DFT results

| Compound | Space group | System | Theory | Remark | Result |
|---|---|---|---|---|---|
| monoclinic HfO2 | P2_1/c | Ni_Hf, charge +2, spin 1, about C1 symmetry, nucleus: Ni with 6 O at 1.84 to 2.01 Å, part of the defect, 1.94 Å from the atom with the most spin | r2SCAN on HSE06 geometries | transition-metal guests' couplings missed their lab check; a lower, rearranged state exists; much of the isotropic part may be the PAW potential's error; the orbital term is left out, and may be large | isotropic component of the nickel-61 hyperfine tensor 8.56 MHz |
| cyclo[CCHCH(O)CHCHCH](ads) + O(ads) → cyclo[CCH(O)CHCCHCH](ads) + OH(ads) on W(110) | - | - | harmonic transition-state theory on r2SCAN+rVV10//rev-vdW-DF2 | the same calculation in rev-vdW-DF2 missed its lab check on barriers | log10 of the forward rate constant in s⁻¹ at 200 °C, per site at unit coverages -8.9; log10 of the forward rate constant in s⁻¹ at 300 °C, per site at unit coverages -5.0; log10 of the forward rate constant in s⁻¹ at 400 °C, per site at unit coverages -2.3; 300 °C reverse rate constant per site at unit coverages, log10(k/s⁻¹) 7.6 |
| gas-phase DI channel e⁻ + MoClBr3 → 2e⁻ + MoBr3⁺ + Cl | - | - | PBE0-D3(BJ)//ωB97X-D3(BJ) | not checked against measurements | thermodynamic threshold (T = 0 K) 12.11 eV |
| O_i in a-InGaZnO4 (quench rate 270 K/ps) | - | site mean, EF set to the CBM, μ = ½E(O2) | HSE | a learned potential made the glass; not checked against measurements, and a related check on crystals missed | E_form, charge state 0 0.91 eV; E_form, charge state -2 -1.18 eV |
| the aqueous equilibrium [In(C3H4N2)(H2O)5]³⁺ ⇌ [In(C3H4N2)(OH)(H2O)4]²⁺ + H⁺ | - | ligand, in any protonation state: imidazole | ωB97M-V/SMD//B3LYP-D4 with 12 explicit outer waters | this method missed its lab check; the method's mean absolute error on like measurements is 1.6 log units | −log Ka at 25 °C 5.4; standard reaction Gibbs energy at 25 °C 30.6 kJ mol⁻¹ |
| amorphous In-Ga-Zn-O (In:Ga:Zn = 3:1:1) | - | O atom (bonded to 4 In; 3.40 Å from the defect) at interstitial H (charge +1; as a hydroxyl; nearest metals In at 2.5 Å, In at 2.8 Å, In at 2.9 Å, In at 3.1 Å and In at 3.1 Å) | r²SCAN | such values missed their lab check; a learned potential made the glass | C_Q (e²qQ/h) of ¹⁷O 2.22 MHz; η (EFG) 0.89 |
| the reaction PhEt* + O* → cyclo[C(CHCH3)CHCHCHCHCH]* + OH* on Mo(321) | - | PhEt: ethylbenzene | r2SCAN+rVV10//rev-vdW-DF2 | the same calculation in rev-vdW-DF2 missed its lab check | Ea relative to separately adsorbed reactants 1.19 eV |
| aqueous conversion of [CrCl(OH)3(H2O)2]⁻ (octahedral, quartet) to [CrCl(OH)3(H2O)]⁻ (square pyramidal, quartet) | - | balancing H2O in the liquid state | ωB97M-V/SMD//B3LYP-D4 with no outer waters | not checked against measurements | standard Gibbs energy change (ΔG°, 25 °C) 18.0 kJ mol⁻¹ |
| clean Rh(111) | - | surface Rh atom (bonded to 9 Rh, and to C and Al of the adsorbate; 0.2 Å above the adsorbate-free surface's top heavy atom) beside reacted AlHMe2 (split into C2H6Al (on Rh) and H (on Rh)), coverage 1.01 × 10¹⁴ cm⁻² | PBEsol ΔSCF on r2SCAN+rVV10 geometries | its lab check passed, but had no case like this; other products may be lower | Rh 3d5/2 BE (vs. EF, one-point calibration to experiment) 307.13 eV; rhodium 3d5/2 core-electron binding energy shift (ΔCEBE) from the same level in the substrate -0.09 eV |
| SiH2(NEt2)2 adsorbed on dried amorphous SiO2, with strained, exposed Si and 1.4 free OH per nm² | - | coverage 0.69 per nm², intact | r2SCAN+rVV10 | one small patch, and a learned potential made the glass; the surface is metastable, as it has a lower form; at best metastable, as a reacted form is lower in r2SCAN+rVV10 | d_min(N_ads-Si_surf) 1.94 Å; largest change in Si-N bond length on adsorption 0.146 Å; largest change in C-N bond length on adsorption 0.066 Å; largest change in Si-H bond length on adsorption -0.023 Å |
| a-Si2N2O with mixed termination (1.7 NH2 + 3.4 OH + 3.4 NH per nm²) | - | reaction N-H* + PH2(tBu) → N-PH(tBu)* + H2 (PH2(tBu) = (tert-butyl)phosphine), 1.18 nm² periodic slab model | ωB97M-V//r2SCAN+rVV10 | r2SCAN+rVV10 missed its lab check on barriers; its edge-sharing tetrahedra may be unusually reactive; one patch of a glass that a learned potential made; the slab has a lower form | energy barrier with respect to the adsorbed state 2.52 eV; ETS − E(separated reactants) 1.94 eV |
| clean Ru(0001) | - | reaction [C6H17N2Si]* + MoO2Cl2 → Cl* + [C6H17N2Si]MoO2Cl* at a full inhibitor layer of bis(dimethylamino)dimethylsilane (bound by SiMe2(NMe2)2 → SiC6H17N2* + ½ H2; 1.9 per nm²), 1.57 nm² periodic slab model | optB88-vdW//r2SCAN+rVV10 | not checked against measurements | reaction energy with the products still adsorbed, referenced to the separated reactants -0.88 eV |
| dication [Ni(C6H5N3)(H2O)5]²⁺ in water | - | octahedral, triplet, ligand bound by 1 ring N, protonated at ring N; ligand, in any protonation state: benzotriazole | B3LYP-D4/C-PCM with 12 explicit outer waters | - | average distance between Ni and the coordinating ring N of the ligand 2.074 Å; average nickel–water bond length 2.111 Å; hydrogen-bond number NHB (donor: solute, acceptor: outer waters) 10; number of HOH···solute hydrogen bonds from the outer waters 4 |
| isolated neutral Ni–Rb diatomic system | - | lowest-energy spin-unrestricted solution found | scalar-relativistic r2SCAN | - | net number of unpaired spins at a separation of 0.6 Å 1; net number of unpaired spins at a separation of 0.7 Å 1; net number of unpaired spins at a separation of 0.8 Å 1; net number of unpaired spins at a separation of 0.9 Å 1; net number of unpaired spins at a separation of 1 Å 1; net number of unpaired spins at a separation of 1.1 Å 1 |
| 4H-SiC | P63mc | F on C's site, 4H polytype, charge 0, spin 1/2, on the quasi-cubic site of C, about Cs symmetry, nucleus: Si with 3 C at 1.83 to 1.85 Å, with the most spin | PBEsol on HSE06 geometries | the isotropic part lacks core polarization | A_iso(²⁹Si) -80.2 MHz; anisotropic ²⁹Si hyperfine constant b (A∥ = a + 2b) -45.9 MHz |
| an isolated pair of neutral Ga and Br atoms | - | lowest electronic state found, relative to the separate atoms | scalar-relativistic CCSD(T) | not checked against measurements | interaction energy ΔE_int at 0.8 Å 315.1 eV; interaction energy ΔE_int at 0.9 Å 187.3 eV; interaction energy ΔE_int at 1 Å 116.2 eV; interaction energy ΔE_int at 1.1 Å 74.07 eV; interaction energy ΔE_int at 1.2 Å 47.54 eV; interaction energy ΔE_int at 1.3 Å 30.12 eV |